Ga dangling bond (backed by two As and one O) with Ge in place of the Ga near the interface of Al2O3 on cation-terminated In0.5Ga0.5As(001), 0.3 Å into the In0.5Ga0.5As from interface 2, the lower cation-terminated (001) face of In0.5Ga0.5As against Al2O3
functional: TASK
remark: one site in one model; a metastable level in HSE06; the defect moves or rebonds away from this site; the same calculation in HSE06 missed its lab check
defect transition level (-1/-2) above EV of In0.5Ga0.5As: 0.82 eV

amorphous In-Ga-Zn oxide (In:Ga:Zn = 1:3:2), In atom (with a share of the trapped electrons; neighbours O at 2.07, 2.13 and 2.18 Å; nearest metal Zn at 2.80 Å; 1.58 Å from the defect) at an O vacancy (charge 0; the missing O was bonded to 1 In, 2 Ga and 1 Zn; nearest metals In at 1.6 Å, Ga at 2.0 Å, Zn at 2.1 Å, Ga at 2.2 Å and Zn at 3.6 Å)
functional: LAK ΔSCF on r2SCAN geometries
remark: not checked against measurements; a learned potential made the glass
indium 3d core-level binding energy minus its mean value in the film without defects: -0.59 eV

In-Ga-Zn oxide (amorphous, 1:2:1 metal atomic ratio), Zn atom (bonded to 4 O and 1 H; to 6 O without the defect; 1.79 Å from the defect) at an O vacancy with one H 3.3 Å away (charge -1; as H on metal; the missing O was bonded to 2 Ga and 1 Zn; the metals nearest to the vacant site are In at 1.5 Å, Ga at 1.8 Å, Zn at 2.1 Å, In at 3.2 Å and Ga at 3.3 Å)
functional: DFT-r2SCAN
remark: such values missed their lab check; a learned potential made the glass; metals trap two of the electrons, and in HSE06 such forms are almost never as stable as charge +1
nuclear quadrupole coupling constant C_Q of ⁶⁷Zn: 13.5 MHz
asymmetry parameter η of the electric field gradient tensor: 0.60

B-O cleavage by aqueous H2PO4⁻ etchant in a BF2-OSi(OH)3 cluster model of BSG (borosilicate glass), 3 further explicit waters, etchant at 1 mol/L, associative path
functional: LC-ωPBE-D3(BJ)/SMD//B3LYP-D4
remark: this method missed its lab check; the change with temperature is unreliable; rough, as its top isn't a saddle
log10 of the Eyring rate constant per bond (s⁻¹) at 80 °C and 1 M etchant: 1.4
log10 of the Eyring rate constant per bond (s⁻¹) at 160 °C and 1 M etchant: 3.7

reaction Ru(dmbd)(CO)2* → Ru(dmbd)(CO)* + CO* on Al/Ru-terminated RuAl(110), dmbd: 2,3-dimethylbutadiene
functional: optB88-vdW//rev-vdW-DF2
remark: the same calculation in rev-vdW-DF2 missed its lab check
barrier height from the adsorbed reactant to the transition state: 0.25 eV

TaSi2 (P6222), interstitial P, most stable site, P next to 4 Si and 4 Ta, P taken from PH3 with release of H2
functional: DFT-r2SCAN
remark: not checked against measurements
solution energy E_sol excluding zero-point energy: 4.12 eV
dissolution energy including zero-point vibrational energy: 3.95 eV

4H-silicon carbide, C-on-Si antisite next to a N substitutional on C, 4H polytype, charge 0, spin 1/2, on the hexagonal site of C and the quasi-cubic site of Si, about Cs symmetry, nucleus: C with 1 C at 1.57 Å and 3 Si at 1.90 to 1.95 Å, 1.57 Å from the atom with the most spin, mean of 2 alike
functional: DFT-HSE06
¹³C hyperfine A-tensor eigenvalue closest to zero: -16.6 MHz
intermediate-magnitude principal value of the ¹³C hyperfine tensor: -21.9 MHz
¹³C hyperfine principal value Azz (largest in magnitude): -23.8 MHz
part of the ¹³C hyperfine constant a_iso due to core-electron spin polarization: 0.59 MHz

Si0.5Ge0.5(100), with OH on each dimer's Si and H on its Ge, on alternate sides of the row, band of the symmetric C-H stretch of CH3 bonded to N (6 modes per cell) at the reacting site after the step O-H* + Hf(NMe2)4 → O-Hf(NMe2)3* + HNMe2, 1.2 nm² cell
functional: rev-vdW-DF2
remark: not checked against measurements; one random arrangement of the alloy; the product may have lower forms
IR band intensity per simulation cell (electric field along the surface normal): 51 km/mol